Q: What does RPBE//rev-vdW-DF2 give for the CHC* + O* → C2* + OH* step on the (100) surface of Rh (remark: not checked against measurements)?
A: The ΔE of reaction with adsorbates at infinite separation is 0.73 eV.

Q: What does optB88-vdW//rev-vdW-DF2 give for the decomposition of surface-bound CH₃OH to surface-bound CH₃O and H on Ir(111) with 3.9 coadsorbed CO per nm² (1.03 nm² cell) (remark: not checked against measurements)?
A: The ΔE of reaction with adsorbates at infinite separation is 0.30 eV.

Task: estimate the PBE0-D3(BJ) on r2SCAN+rVV10 geometries result for the reaction Si-O + NH3 → Si-NH2 + H-O of one molecule with one Si-O bond in non-crystalline Hf₂Si₂O₅N₂ (at one 1.61 Å bond picked for a low product, with the attacked Si bonded to 3 O and 1 N, and the leaving O to 1 Si and 1 Hf at an angle of 97° to the bond) (remark: the same calculation in r2SCAN+rVV10 missed its lab check on reaction energies; a learned potential made the glass; other bonds change too; the search is unsure in glasses with a metal).
Answer: reaction energy relative to the gas-phase molecule and the pristine glass (negative = exothermic) -0.27 eV

Task: estimate the optB88-vdW//rev-vdW-DF2 result for the reaction SiH2CH3* → CH3* + SiH2* on Si/Ti-terminated Ti5Si3(0001) (remark: not checked against measurements; the program warned about an electronic state).
Answer: ΔE of reaction with adsorbates at infinite separation -0.14 eV

Q: What does RPBE//rev-vdW-DF2 give for dmap release from surface-bound AlH(dmap) on Al-terminated NiAl(100), with both fragments remaining adsorbed (dmap: 1-dimethylamino-2-propoxide) (remark: this method puts whole depositions too far uphill)?
A: The ΔE of reaction with adsorbates at infinite separation is -0.05 eV.

Q: What does r2SCAN on r2SCAN+rVV10 geometries give for the reaction Nb-O + HBr → Nb-Br + H-O of one molecule with one Nb-O bond in non-crystalline Nb₂O₅ (at one 2.09 Å bond picked for a low transition state, with the attacked Nb bonded to 5 O, and the leaving O to 2 Nb at an angle of 127° to the bond) (remark: the same calculation in r2SCAN+rVV10 missed its lab check on reaction energies; a learned potential made the glass; other bonds change too; the search is unsure in glasses with a metal; the molecule falls apart with no barrier; the attacked bond doesn't fully break)?
A: The reaction energy relative to the gas-phase molecule and the pristine glass (negative = exothermic) is -0.72 eV.

Task: estimate the rev-vdW-DF2 result for the reaction Ti(CH3)(NH2)Cp2* → Ti(CH3)Cp2* + NH2* on N/Ti-terminated TiN(100) (remark: this method puts whole depositions too far uphill).
Answer: ΔE of reaction with adsorbates at infinite separation 0.02 eV

Task: estimate the rev-vdW-DF2 result for Al(CH₃)₂Cl₂* dissociating to Al(CH₃)Cl₂* + CH₃* on Al/Cu-terminated η2 CuAl(001) in the b < c < a axis convention (remark: this method puts whole depositions too far uphill).
Answer: ΔE of reaction with adsorbates at infinite separation -0.54 eV